Simulation summary

crystal; symmetry; functional; result
Cs2TlSbF6; R3; DFT (r2SCAN); "average partial charge on cesium by Bader partitioning 0.91 e; average partial charge on thallium by Bader partitioning 0.84 e; average partial charge on antimony by Bader partitioning 2.21 e; average partial charge on fluorine by Bader partitioning -0.81 e"
Pu3F8; Pm-3m; r2SCAN+U; "average partial charge on plutonium by Bader partitioning 2.15 e; average partial charge on fluorine by Bader partitioning -0.81 e"
Zr4RhGe; I422; DFT (r2SCAN); "average partial charge on zirconium by Bader partitioning 0.84 e; average partial charge on rhodium by Bader partitioning -1.79 e; average partial charge on germanium by Bader partitioning -1.59 e"
Ni2RhBi4; C2/m; DFT (r2SCAN); "average partial charge on nickel by Bader partitioning -0.24 e; average partial charge on rhodium by Bader partitioning -0.50 e; average partial charge on bismuth by Bader partitioning 0.24 e"
K2TlLaO4; P2/m; DFT (r2SCAN); "average partial charge on potassium by Bader partitioning 0.82 e; average partial charge on thallium by Bader partitioning 1.43 e; average partial charge on lanthanum by Bader partitioning 2.07 e; average partial charge on oxygen by Bader partitioning -1.28 e"
ScMg3Ag; Pnma; DFT (r2SCAN); "average partial charge on scandium by Bader partitioning 0.99 e; average partial charge on magnesium by Bader partitioning 0.69 e; average partial charge on silver by Bader partitioning -3.08 e"
Y8NiAl3; P63mc; DFT (r2SCAN); "average partial charge on yttrium by Bader partitioning 1.25 e; average partial charge on nickel by Bader partitioning -2.88 e; average partial charge on aluminum by Bader partitioning -2.38 e"
Rb2KNpCl6; P21/c; r2SCAN+U; "average partial charge on rubidium by Bader partitioning 0.88 e; average partial charge on potassium by Bader partitioning 0.86 e; average partial charge on neptunium by Bader partitioning 2.11 e; average partial charge on chlorine by Bader partitioning -0.79 e"
Sc4SnGeC; Cmcm; DFT (r2SCAN); "average partial charge on scandium by Bader partitioning 1.58 e; average partial charge on tin by Bader partitioning -2.02 e; average partial charge on germanium by Bader partitioning -2.07 e; average partial charge on carbon by Bader partitioning -2.24 e"
Sc3IrO; Pm-3m; DFT (r2SCAN); "average partial charge on scandium by Bader partitioning 1.52 e; average partial charge on iridium by Bader partitioning -3.04 e; average partial charge on oxygen by Bader partitioning -1.53 e"
Zr2Zn2Ga; C2/m; DFT (r2SCAN); "average partial charge on zirconium by Bader partitioning 1.35 e; average partial charge on zinc by Bader partitioning -0.93 e; average partial charge on gallium by Bader partitioning -0.84 e"
titanium monoantimonide; P213; DFT (r2SCAN); "average partial charge on titanium by Bader partitioning 1.15 e; average partial charge on antimony by Bader partitioning -1.15 e"
Tl2PbMgBr6; P21/c; r2SCAN+rVV10; "average partial charge on thallium by Bader partitioning 0.70 e; average partial charge on lead by Bader partitioning 1.21 e; average partial charge on magnesium by Bader partitioning 1.72 e; average partial charge on bromine by Bader partitioning -0.72 e"
Tl2Cu2PuSe4; C2/m; r2SCAN+rVV10; "average partial charge on thallium by Bader partitioning 0.57 e; average partial charge on copper by Bader partitioning 0.37 e; average partial charge on plutonium by Bader partitioning 1.74 e; average partial charge on selenium by Bader partitioning -0.90 e"
Ti2RuIr; P4/mmm; DFT (r2SCAN); "average partial charge on titanium by Bader partitioning 1.50 e; average partial charge on ruthenium by Bader partitioning -1.34 e; average partial charge on iridium by Bader partitioning -1.66 e"
TaNiAu2; P4mm; DFT (r2SCAN); "average partial charge on tantalum by Bader partitioning 1.10 e; average partial charge on nickel by Bader partitioning -0.32 e; average partial charge on gold by Bader partitioning -0.39 e"